Mg6Ag5Sn intermetallic in C2/m, neutral missing Mg atom (14-fold site), simulation box of 24 atoms
functional: r2SCAN
D(E) averaged from about 0.4 eV below to about 0.4 eV above EF: 0.291 states/eV per atom

titanium iridium boride (Ti2Ir6B) in P4/mmm
functional: HSE03
D(E) averaged from about 0.4 eV below to about 0.4 eV above EF: 0.296 states/eV per atom

platinum palladium nickel silicide (PtPd2Ni5Si4) in Pm, As at the Si position (next to 5 Ni, 2 Pd and 2 Pt), substituted fraction x = 1/8
functional: SOGGA11
D(E) averaged from about 0.4 eV below to about 0.4 eV above EF: 0.289 states/eV per atom

Ta5W intermetallic in Cmmm, neutral Ta-on-W antisite, simulation box of 24 atoms
functional: HSE06
D(E) averaged from about 0.4 eV below to about 0.4 eV above EF: 0.927 states/eV per atom

Rh4Ni intermetallic in C2/m
functional: r2SCAN
D(E) averaged from about 0.4 eV below to about 0.4 eV above EF: 1.304 states/eV per atom
spin polarisation near the Fermi level: -8.71 %
maximum atom-resolved spin moment: 0.872 μB

BaPtBi intermetallic in P-6m2
functional: PBEsol
D(E) averaged from about 0.4 eV below to about 0.4 eV above EF: 0.650 states/eV per atom

Nb5Mo5Si6 in P1, neutral Si vacancy (site 4 of 5), 32-atom cell
functional: r2SCAN
D(E) averaged from about 0.4 eV below to about 0.4 eV above EF: 0.574 states/eV per atom

magnesium silver silicide (Mg15AgSi8) in Cm
functional: PBEsol
D(E) averaged from about 0.4 eV below to about 0.4 eV above EF: 0.256 states/eV per atom

Co3Pd intermetallic in P4/mmm, neutral O at an interstitial site, simulation box of 32 atoms
functional: r2SCAN
D(E) averaged from about 0.4 eV below to about 0.4 eV above EF: 0.773 states/eV per atom
spin polarisation near the Fermi level: -64.29 %
total spin moment per cell: 48.26 μB
maximum atom-resolved spin moment: 2.070 μB

Sr6AgIn intermetallic in C2/m, neutral In-on-Sr antisite (13-fold site), simulation box of 32 atoms
functional: r2SCAN
D(E) averaged from about 0.4 eV below to about 0.4 eV above EF: 0.901 states/eV per atom

Ta3TiC4 in I4/mmm, Hf substituting for Ti, 1 in 4
functional: LAK
D(E) averaged from about 0.4 eV below to about 0.4 eV above EF: 0.285 states/eV per atom

Zr6MnSn2 intermetallic in P-62m
functional: OFR2
D(E) averaged from about 0.4 eV below to about 0.4 eV above EF: 1.028 states/eV per atom